First-principles data

crystal	symmetry	system	theory	remark	maximum displacement of a host atom from its unrelaxed position [Å]
Li2CrO2F	P-3m1	neutral O self-interstitial, 24-atom simulation cell	HSE06	not the ground state	0.822
ordered PbS0.375Se0.125Te0.5	R-3m	neutral interstitial Li, 32-atom simulation cell	r2SCAN	-	0.236
Ag2CdSnS2Se2	C2	neutral Sn self-interstitial, 32-atom simulation cell	r2SCAN	-	1.923
Ta2Fe3Co	R-3m	neutral O interstitial, 24-atom cell	r2SCAN	-	0.300
LaAg9Zn3	P-1	neutral Zn interstitial, 26-atom cell	r2SCAN	-	0.757
Ga6P2As3Sb	Pmm2	neutral As self-interstitial, 24-atom simulation cell	r2SCAN	doubtful: a label or description may not fit the structure that was computed	1.656
Ti3NbCo8	Cm	neutral missing Co atom (site 1 of 4), 36-atom simulation cell	r2SCAN	-	0.224
Rb2PtBr2I4	I4/mmm	neutral Rb self-interstitial, 36-atom simulation cell	r2SCAN	-	0.130
KNa2SbCl6	R3	neutral K interstitial, 30-atom cell	PBEsol	-	0.756
SrGeN2	P21/c	neutral Ge self-interstitial, 32-atom simulation cell	HSE06	-	1.282
Ga6PAs5	C2	neutral interstitial Cu, 36-atom simulation cell	r2SCAN	-	0.084
SrNbO3	I4/mcm	neutral O interstitial, 30-atom cell	r2SCAN	-	1.092